We ran DD-RSH-CAM on beryllium on the tantalum site in LiNbO3-type LiO3Ta (remark: this charge state isn't settled) and found that its distance between Be and its nearest neighbor O in the 0 charge state is 1.58 Å, its distance of the Be atom from the lattice site, charge 0 is 0.86 Å, its distance between Be and its nearest neighbor O in the -3 charge state is 1.55 Å and its distance of the Be atom from the lattice site, charge -3 is 1.00 Å.